At the DFT (r2SCAN) level, a Cr atom occupying a Mg lattice site (CrMg) in rock salt magnesia (charge q = 0, 2S = 4) shows an on-site IFC of Cr (softest axis) of 13.3 eV/Å², an on-site force constant of Cr along the intermediate principal axis of 13.3 eV/Å² and a Cr self-force constant along the stiffest principal axis of 16.7 eV/Å². According to PBEsol on HSE06 geometries, a defect pair of an In atom occupying a Ga lattice site and a Mg atom occupying a Ga lattice site (InGa–MgGa) in β-gallia [C2/m] (charge 0, spin 1/2, on the Ga site with 6 O at a mean 2.00 Å and the Ga site with 6 O at a mean 2.00 Å, about C1 symmetry, nucleus: Mg with 6 O at 1.97 to 2.16 Å, part of the defect, 2.13 Å from the atom with the most spin) has an e²qQ/h for ²⁵Mg of 5.03 MHz and a Voronoi spin population of the atom of -0.004 electrons. According to rev-vdW-DF2, atomic boron incorporated interstitially just below the (110)-oriented Nb surface (1.6 B/nm², most stable site at a depth of 2.15–4.3 Å) has a vertical offset of B above the highest atoms of the clean substrate of -3.35 angstrom, a d_min(B–Nb) of 2.12 angstrom and a q_Bader(B) of -1.38 e. At the DD-r2SCAN level, an Ag atom occupying a Hf lattice site (AgHf) in ordered Hf0.5Zr0.5O2 [Pc] (M_tot = 0 μ_B at q = -1, M_tot = 1 μ_B at q = -2) (remark: such values missed their lab check) shows a full width at half maximum of the emission band at 0 K for electron capture at charge -1 of 0.61 eV.